Calculated properties

At the r²SCAN with half a core hole level, an O atom (neighbours Ga at 1.81 Å (which has 4 O), In at 2.10 Å (6 O), In at 2.11 Å (6 O); 3.83 Å from the defect) at an O vacancy (charge +2; the missing O was bonded to 1 In and 2 Ga; nearest metals Ga at 1.8 Å, Ga at 2.2 Å, In at 2.7 Å, Ga at 3.5 Å and Ga at 3.5 Å) in non-crystalline In-Ga oxide of metal composition In:Ga = 1:2 (broadened by 1 eV, energy scale aligned to the experimental peak of ZnO) (remark: such values missed their lab check; a learned potential made the glass; includes a lasting rearrangement of the glass) shows an oxygen K-edge photoabsorption onset (defined by σ reaching 0.25 Mb) of 532.01 eV, an intensity-weighted mean energy of the O K-edge absorption (528–548 eV) of 538.82 eV, an energy position of peak 1 of 2 in the O K-edge X-ray absorption near-edge structure of 534.4 eV and an O K-edge absorption peak energy (2nd of 2 peaks) of 539.1 eV.
At the ωB97M-V//ωB97X-D3(BJ) level, the product complex of the gas-phase silylation WH2Cp2 + Si2Cl6 → WH(SiCl3)Cp2 + SiHCl3 (S = 0) (remark: not checked against measurements) shows an enthalpy at 298 K with respect to the infinitely separated reactants of -118.3 kJ/mol.
At the r²SCAN on HSE06 geometries level, a silicon atom occupying a boron lattice site complexed with the hydrogen interstitial in h-BN (at the measured lattice, charge +1, spin 1/2, about Cs symmetry, nucleus: Si with 3 N at 1.69 to 1.80 Å, part of the defect and with the most spin) (remark: this charge is never the stable one; the isotropic part lacks core polarization) shows a Si-29 contact hyperfine constant of -1014 MHz and an anisotropic part b of the silicon-29 hyperfine interaction (where A∥ = a + 2b) of -62.8 MHz.
At the rev-vdW-DF2 level, *Si3H8 decomposition to *SiH3SiH2 + *SiH3 over the Si-terminated (110) facet of Mo3Si already covered by 5.9 I adatoms per nm² (1.35 nm² of surface per periodic cell) (remark: this method missed its lab check on clean surfaces' barriers; an adsorbed state may be short-lived; the layer rearranges into a higher form than its reference, and a lower one may exist; no saddle, and the path may rise further) shows an energy of the highest point on the proposed reaction path with respect to the isolated adsorbed products of 1.08 eV.
At the B3LYP-D4/C-PCM level, the Ge-Ge bond-breaking attack of HF2⁻(aq) on the Ge(GeH3)(OH)2-GeH3 cluster model of germanium (6 additional explicit water molecules, 1 M etchant, associative mechanism) (remark: this method missed its lab check; ωB97M-V's barriers for Ge and SiGe are far above those from measured etch rates) shows a G(top) − G(bottom) at 25 °C for the two points that set the ωB97M-V barrier of 127.5 kJ/mol.
According to r²SCAN, a vanadium atom occupying a scandium lattice site in ScAl [Pm-3m] (rich limits from the elemental reference phases or the onset of spontaneous vacancy formation, neglecting secondary compound phases) (remark: not checked against measurements) has a dissolution energy of V from bulk V (Sc-rich) of 1.20 eV and a dissolution energy of V from bulk V (Al-rich) of 0.21 eV.
According to HISS, the scandium vacancy in cubic Sc2O3 (Sc site in a shell of 6 O, mean radius 2.12 Å, charge states 0 and -1 with net moments of 1 μB and 0 μB respectively) (remark: one charge is never the lowest (negative U); from an extrapolated curve; such barriers missed their lab check, and real ones can be far lower) has a ΔEb for hole capture, q = -1 (classical, from potential energy curves along the configuration coordinate) of 0.12 eV.
At the r²SCAN+rVV10//rev-vdW-DF2 level, H transfer from adsorbed acac to the Ir(100) surface to form adsorbed CH3C(O)CHC(CH2)O (acac: acetylacetonate) (remark: the same calculation in rev-vdW-DF2 missed its lab check) shows an ETS − EIS, with the adsorbed reactant as initial state of 0.38 eV.
According to rev-vdW-DF2, O3 on acac-precovered Rh(211) (1.7 acac/nm²) (1.78 nm² cell, acac: acetylacetonate) (remark: this method missed its lab check on clean surfaces; an adsorbed state may be short-lived; only a state on top of the layer, and a chemisorbed one may have been missed; it may split as it lands) has a binding energy to the surface (negative if bound) of -0.58 eV.
At the LAK ΔSCF on r²SCAN geometries level, an In atom (with a share of the trapped electrons; neighbours O at 2.12, 2.23, 2.36 and 2.37 Å; nearest metal Zn at 2.66 Å; 3.88 Å from the defect) at an O vacancy with one H 6.0 Å away (charge -1; as H on metal; the missing O was bonded to 1 In and 2 Ga; the metals nearest to the vacant site are In at 2.0 Å, Zn at 2.3 Å, Ga at 2.5 Å, Ga at 3.0 Å and In at 3.1 Å) in a-InGaZnO (In:Ga:Zn = 2:3:1) (remark: not checked against measurements; a learned potential made the glass; it may ionize in a larger cell; metals trap two of the electrons, and in HSE06 such forms are almost never as stable as charge +1; without the cell's charged background, about 0.2 eV higher per unit of positive charge) shows an In 3d BE shift vs. mean In BE of the defect-free film of -0.35 eV.
According to RPBE//r²SCAN+rVV10, the ligand transfer F* + B(CH3)3 → CH3* + BF(CH3)2, which hands CH3 to a top Si atom (originally bonded to 3 O and 1 F) on low-cristobalite SiO2(101) with 4.9 F per nm² (simulation cell with a 1.63 nm² cross-section parallel to the surface) (remark: r2SCAN+rVV10 missed its lab check on barriers) has an E(TS) − E(adsorbed state) of 2.04 eV, an ETS relative to the separated reactants of 2.28 eV, a reverse barrier from the adsorbed products of 2.35 eV and an Ea,overall (largest rise from any state to a later one, incl. desorption) of 2.28 eV.
According to r²SCAN, Si on Hf's site near the interface of monoclinic HfO2(001) on amorphous SiO2 (0.4 Å into monoclinic HfO2 from interface 2, site bonded to 7 O) (remark: one site in one model; includes a wider rearrangement of the stack; not converged with the cell's size; the same calculation in HSE06 missed its lab check) has a trap level Et(0/-2) above EV of monoclinic HfO2 of 4.53 eV.
According to r²SCAN molecular dynamics, the recoil ejection of Mo from the surface of monolayer of MoS2, then modified (S replaced by O: 2.9 per nm²) (kick along the outward normal to the Mo atom, which has 4 Mo-S and 2 Mo-O bonds to the surface and lies 1.66 Å below the highest atom, 1.40 nm² cell at 0 K, one trajectory after a recoil of 19.8 eV) has an atomic-sphere magnetic moment of the Mo at t = 81.66 fs of 3.79 μ_B, an atomic-sphere magnetic moment of the Mo at t = 105.66 fs of 4.33 μ_B, an atomic-sphere magnetic moment of the Mo at t = 133.37 fs of 4.44 μ_B, an atomic-sphere magnetic moment of the Mo at t = 165.19 fs of 4.50 μ_B and an atomic-sphere magnetic moment of the Mo at t = 204.19 fs of 4.52 μ_B.
According to r²SCAN, vacancy-mediated migration of cadmium in ZrSi2 [Cmcm] (substitutional on the Si site, bound to V_Si, lattice parameters c < a < b) (remark: this method missed its lab check) has an activation energy of diffusion at a fixed vacancy concentration of 1.42 eV.
At the r²SCAN+rVV10//rev-vdW-DF2 level, NH3(ad) → NH2(ad) + H(ad) on Al/Ni-terminated NiAl(110) precovered with NH at 6.4 × 10¹⁴ cm⁻² (0.94 nm² of surface per periodic cell) (remark: the same calculation in rev-vdW-DF2 missed its lab check on clean surfaces' barriers) shows a transition-state energy relative to the separately adsorbed products of 1.48 eV, a TS energy vs. gas-phase reactant of 0.35 eV and a transition-state energy relative to that on the clean surface, both referenced to the gas phase of 0.13 eV.
At the PBEsol + Kubo-Greenwood level, random substitution of aluminum by titanium in IrAl [Pm-3m] (c = 2.8/100 per lattice site, or 6% relative to Al sites only, static ions, directional average) (remark: the extrapolation to zero broadening is over 20% unsure; spin-orbit coupling, which is left out, would probably raise it) shows a residual resistivity ρ0 of 44.5 μΩ-cm and a residual resistivity per unit defect concentration of 16 μΩ cm per % of sites.
At the DD-PBE0 on HSE06 geometries level, Li on Ga's site next to interstitial H in β-Ga2O3 [C2/m] (charge +1, spin 1, on the Ga site with 4 O at a mean 1.84 Å, about Cs symmetry, nucleus: Ga with 4 O at 1.82 to 1.85 Å, 3.25 Å from the atom with the most spin) shows a ⁶⁹Ga quadrupole coupling constant of -18.6 MHz and a site spin magnetisation (Voronoi-cell integration) of -0.004 electrons.
According to ωB97M-V/SMD//B3LYP-D4, the third transition state in the aqueous cleavage of the Zr-O bond of Zr(OH)3-OZr(OH)3 (a cluster model of ZrO2) by HF2⁻ with NH4⁺ (3 further explicit waters, etchant at 1 mol/L, its parts already together, a path on which the metal first binds the new group; at this point: 2 H transfers) has a Zr-O WBO (bond to leaving group) of 0.60, an IAO partial charge of the central Zr of 1.81 e and an IAO atomic charge on the departing O atom of -0.85 e.
According to harmonic transition-state theory on r²SCAN+rVV10//rev-vdW-DF2, the surface reaction NH3* + I* → NH2* + HI* on the Si-terminated Mo5Si3(110) surface (remark: the same calculation in rev-vdW-DF2 missed its lab check on barriers) has a log10(kf/s⁻¹) at 200 °C, per site at unit coverages of -7.1, a log10(kf/s⁻¹) at 300 °C, per site at unit coverages of -3.6, a log10(kf/s⁻¹) at 400 °C, per site at unit coverages of -1.2 and a log10 of the backward rate constant in site⁻¹ s⁻¹ at 300 °C and unit coverages of 6.5.
At the rev-vdW-DF2//r²SCAN+rVV10 level, the etch step (*N)2(*NH)SiF + Cl(g) → (*N)2SiClF + *NH• (Cl• breaking the Si-N back bond (to *NH), from the Si side) on (0001) surface of β-Si3N4 covered with 6.0 F/nm² and 6.0 NH/nm² (simulation cell with a 1.50 nm² cross-section parallel to the surface) (remark: r2SCAN+rVV10 missed its lab check on barriers; a higher saddle may lie on the way; a lower path may exist; any barrier to the etchant's arrival is left out; other bonds change too; semilocal DFT tends to lower or remove radicals' barriers; the saddle covers only a later part of the step; the saddle covers only part of the step; the saddle may be that of another motion) shows a reverse barrier of 0.26 eV.
At the r²SCAN level, an H atom (of a hydroxyl; nearest O at 0.993 and 1.68 Å; its O has Ga at 1.84 Å (which has 4 O), Ga at 1.92 Å (5 O)) at interstitial H (charge +1; as a hydroxyl; nearest metals Ga at 2.3 Å, Ga at 2.4 Å, Ga at 2.6 Å, Ga at 3.3 Å and Ga at 3.3 Å) in amorphous Ga-Zn oxide (Ga:Zn = 2:1) (remark: such values missed their lab check, which had only other elements; a learned potential made the glass) shows a quadrupolar coupling C_Q(²H) of 0.209 MHz and a ηQ of 0.14.
According to r²SCAN ΔSCF on r²SCAN+rVV10 geometries, an N atom (in C9H17HfN2; bonded to 2 C and Hf, and to Si of the surface) of the adsorbed product of the step HfCp(NMe2)3 → Hf(C5H5)(NMe2)2* + NMe2* on clean Si(100)-p(2×2) surface with asymmetric dimers (0.85 nm⁻² coverage) (remark: not checked against measurements; the product may have lower forms) has a N 1s CLS referenced to N bonded to 2 C and Hf in free CpHf(NMe2)3, average of 3 like atoms of 1.59 eV, an initial-state part of the N 1s shift relative to N bonded to 2 C and Hf in gaseous HfCp(NMe2)3, a mean over 3 such atoms of 3.27 eV and a ΔEFS(N 1s) relative to N bonded to 2 C and Hf in gaseous HfCp(NMe2)3, mean over 3 such atoms of -1.68 eV.
At the r²SCAN+rVV10 + harmonic transition-state theory on rescaled r²SCAN geometries and vibrations level, sulfur diffusing interstitially in RhAl [Pm-3m] (H2S and H2 partial pressures of 1 bar each, dilute-solution approximation, compound formation neglected) (remark: not checked against measurements; the small cell strains the interstitial, raising its energy; the small cell strains the saddle, raising its energy) shows a log10 P (permeability in atoms/m/s, T = 100 °C) of -67.4, a log10 P (permeability in atoms/m/s, T = 400 °C) of -28.5 and a log10 P (permeability in atoms/m/s, T = 800 °C) of -10.4.
According to rev-vdW-DF2, the band of the antisymmetric Si-Cl stretch of Cl bonded to Si (3 modes per cell) at the reacting site after the step O-H* + Si2Cl6 → O-Si(SiCl3)Cl2* + HCl (SiCl3 = trichlorosilyl) on a-InGaZnO4 with 6.9 surface OH sites per nm² (cell covering 1.2 square nanometres) (remark: not checked against measurements; one small patch, and a learned potential made the glass; the product may have lower forms) has an infrared intensity I⊥ (per cell, field perpendicular to the surface plane) of 72 km/mol.
According to r²SCAN, an O atom (bonded to 4 Zn; 3.58 Å from the defect) at interstitial H (charge +1; as a hydroxyl; nearest metals Zn at 2.5 Å, Zn at 2.5 Å, Ga at 2.7 Å, Zn at 2.9 Å and Zn at 3.3 Å) in non-crystalline Ga-Zn oxide of metal composition Ga:Zn = 1:5 (remark: such values missed their lab check; a learned potential made the glass) has an oxygen-17 quadrupolar coupling C_Q of 2.82 MHz and a ηQ of 0.34.
According to r²SCAN, one N atom captured by the Hf monovacancy in HfB2 [P6/mmm] (N coordinated by 2 B) (remark: rough, from a coarse k-mesh) has a V_rel of 0.9 Å^3.
At the r²SCAN-D4//ωB97X-D3(BJ) level, the product complex of the gas-phase ligand exchange Ru(C2H5)Cp(CO)2 + TiCl4 → RuCpCl(CO)2 + Ti(C2H5)Cl3 (singlet) (remark: not checked against measurements) shows an enthalpy at 298 K with respect to the infinitely separated reactants of 36.3 kJ/mol.
According to transition-state theory with Eckart tunneling on ωB97M-V//ωB97X-D3(BJ), the vapor-phase conversion of RhH(CO)3 and N2O to RhH(O)(CO)3 and N2 via oxygen transfer (remark: this method missed its lab check on rates; part of the path wasn't followed, so the barrier may be higher; a far lower saddle may exist) has a log10 k at 100 °C (high-pressure limit, k in cm³ molecule⁻¹ s⁻¹) of -39.5, a log10 k at 200 °C (high-pressure limit, k in cm³ molecule⁻¹ s⁻¹) of -33.8, a log10 k at 300 °C (high-pressure limit, k in cm³ molecule⁻¹ s⁻¹) of -30.0 and a log10 k at 400 °C (high-pressure limit, k in cm³ molecule⁻¹ s⁻¹) of -27.4.
At the r²SCAN+rVV10 level, a manganese atom occupying a magnesium lattice site in Mg3CdTe4 [P-43m] (ordered alloy) shows a number of singly occupied orbitals in the +1 charge state of 4, a number of singly occupied orbitals in the 0 charge state of 5, a Mn local moment for q = +1 (PAW sphere) of 4.18 μ_B and a Mn local moment for q = 0 (PAW sphere) of 4.40 μ_B.
According to r²SCAN, a Zn atom (bonded to 3 O; to 4 O without the defect; 3.83 Å from the defect) at interstitial H (charge -1; as a hydroxyl; nearest metals Zn at 2.4 Å, In at 2.6 Å, In at 2.6 Å, In at 2.7 Å and In at 2.9 Å) in non-crystalline In-Zn oxide of metal composition In:Zn = 5:1 (remark: not checked against measurements; a learned potential made the glass; metals trap two of the electrons, and in HSE06 such forms are almost never as stable as charge +1; includes a lasting rearrangement of the glass; without the cell's charged background, about 0.2 eV higher per unit of positive charge; with the core hole its sign may differ) has an initial-state Zn 1s core-level shift (CLS) from the mean Zn binding energy in the defect-free film of 0.76 eV and a defect-induced initial-state shift in the Zn 1s binding energy of the same atom of 1.19 eV.
At the binary-encounter-Bethe (BEB) theory on G0W0 levels//ωB97X-D3(BJ) level, gaseous SbEt2 (name: diethylantimony) (remark: not checked against measurements) shows a kiz (Maxwellian, Te = 2 eV) of 1e-15 m³/s, a kiz (Maxwellian, Te = 3 eV) of 6e-15 m³/s, a kiz (Maxwellian, Te = 5 eV) of 3.2e-14 m³/s and a kiz (Maxwellian, Te = 10 eV) of 1.4e-13 m³/s.
According to optB88-vdW//rev-vdW-DF2, the reaction Hf(CH3O)(MeCp)* → Hf(MeCp)* + CH3O* on Hf/N-terminated HfN(100) (remark: this method puts whole depositions too far uphill) has a surface reaction energy ΔE, each adsorbate in its own cell of 1.05 eV.